When the gas-phase dissociative ionization e⁻ + SiCl2(NHtBu) → SiCl2 + NHtBu⁺ (rearranged) + 2 e⁻ is calculated with ωB97M-V//ωB97X-D3(BJ) (remark: not checked against measurements), the thermochemical threshold E_th(0 K) is 7.32 eV.
We ran HSE06 on r²SCAN geometries on an O atom (bonded to 3 Zn; 2.98 Å from the defect) at an O vacancy (charge +2; the missing O was bonded to 4 Zn; nearest metals Zn at 2.1 Å, Zn at 2.3 Å, Zn at 2.3 Å, Zn at 2.4 Å and Zn at 2.9 Å) in a-GaZnO (Ga:Zn = 1:5) (remark: such values missed their lab check; a learned potential made the glass) and found that its electric quadrupole coupling constant C_Q of the O-17 nucleus is 5.36 MHz.
We ran r²SCAN + defect scattering theory on Ta on Ir's site in Ir [Fm-3m] (remark: spin-orbit coupling would change it) and found that its residual resistivity per atomic percent in the dilute limit is 2.65 μΩ cm per at.%.
We ran LAK + Boltzmann transport with a constant mean free path on BaAg5 [P6/mmm] (r2SCAN structure) (remark: not checked against measurements) and found that its transverse ordinary magnetoresistance Δρ/ρ_0 (three-axis mean, B × mean free path = 100 T·nm) is 4.2 %, its transverse ordinary magnetoresistance Δρ/ρ_0 (three-axis mean, B × mean free path = 1000 T·nm) is 74 %, its longitudinal orbital MR ratio [ρ(B) − ρ(0)]/ρ(0) at Bℓ = 100 T nm, three-axis mean is 2.0 % and its longitudinal orbital MR ratio [ρ(B) − ρ(0)]/ρ(0) at Bℓ = 1000 T nm, three-axis mean is 34 %.
We ran LAK on r²SCAN geometries on diamond-cubic Si (Fd-3m) with 3.12% of its atoms replaced by As (1.5×10²¹ cm⁻³) (periodic dopants in charge state q = 0, undoped lattice parameters from r2SCAN, w/o SOC) (remark: not checked against measurements) and found that its ε_F − ε_c is 0.336 eV.
We ran HSE06 (partly with r²SCAN force constants) + Boltzmann transport (3- and 4-phonon and isotope scattering) on 3C-SiC (at 300 K within the relaxation time approximation) and found that its MFP below which phonons contribute 10% of the lattice thermal conductivity is 79 nm, its MFP below which phonons contribute 50% of the lattice thermal conductivity is 580 nm and its MFP below which phonons contribute 90% of the lattice thermal conductivity is 15000 nm.
We ran r²SCAN with spin–orbit coupling + Boltzmann transport on NbRh3 [Pm-3m] (remark: the same calculation in r2SCAN missed its lab check) and found that its phonon-limited electron mean free path at 295 K, calculated as ρλ divided by the phonon-limited resistivity is 11.1 nm and its current-weighted electron MFP at 295 K is 13.2 nm.
We ran PBEsol + Boltzmann transport with a constant mean free path on ZrPtSi [Pnma] (structure optimized with r2SCAN, axes chosen so that c > a > b) (remark: the same calculation in r2SCAN missed its lab check; the mean Hall coefficient's sign depends on the scattering that is assumed) and found that its low-field Hall coefficient R_0 for H ∥ a at T = 295 K is -117 ×10⁻¹⁰ m³/C, its ordinary Hall coefficient R_0 at 295 K in a weak field parallel to b (negative for electron-like carriers) is 64.8 ×10⁻¹⁰ m³/C, its R_H (ordinary, B → 0, B ∥ c, T = 295 K, negative if electron-like) is 72.5 ×10⁻¹⁰ m³/C and its direction-averaged ordinary low-field Hall coefficient R_H at 295 K (negative for electrons) is 6.88 ×10⁻¹⁰ m³/C.